{"compound": "LaScPt2Ga", "space_group": "I-4m2", "method": "r²SCAN", "permittivity at 633 nm (ε1)": -2.0, "permittivity at 633 nm (ε2)": 14}
{"compound": "Ba2Pt4AgZn3", "space_group": "P-4m2", "method": "r²SCAN", "permittivity at 633 nm (ε1)": -1.0, "permittivity at 633 nm (ε2)": 14}
{"compound": "YSc4O", "space_group": "Cmcm", "method": "r²SCAN", "permittivity at 633 nm (ε1)": -2.0, "permittivity at 633 nm (ε2)": 16}
{"compound": "LaMgPd2", "space_group": "Pmmn", "method": "r²SCAN", "permittivity at 633 nm (ε1)": -6.6, "permittivity at 633 nm (ε2)": 12}